DFT results

formula	system	functional	remark	result
In at the Σ13 (31-40)[0001] symmetric tilt grain boundary in hcp Ru	one solute atom per 0.83 nm²	DFT-r2SCAN	not checked against measurements; the host has moments that may be an artifact	ΔE_seg,FS from substitutional bulk Ru, minimum-energy site on either fracture surface, negative if bound -2.94 eV
Pd at the coincidence interface of Ru(0001) with Ti-terminated TiN(111)	one solute atom per 1.01 nm², matched at 16:13 surface cells, rotated by 13.9°, TiN strained by 0.3% and 0.3%	DFT-r2SCAN	not checked against measurements; an idealized interface, with no sites tried inside the TiN; the conductor would break within itself first	ΔE_seg (free surface) for a solute moving from a bulk Ru substitutional site onto the Ru fracture surface, negative if bound -0.84 eV
Cr at the coincidence interface of Ru(0001) with Ta-terminated WC-type TaN(0001)	one solute atom per 1.01 nm², matched at 16:13 surface cells, rotated by 13.9°, TaN strained by 2.2% and 2.2%	DFT-r2SCAN	not checked against measurements; an idealized interface, with no sites tried inside the TaN; the host has moments that may be an artifact; the conductor would break within itself first	ΔE_seg (free surface) for a solute moving from a bulk Ru substitutional site onto the TaN fracture surface, negative if bound -0.06 eV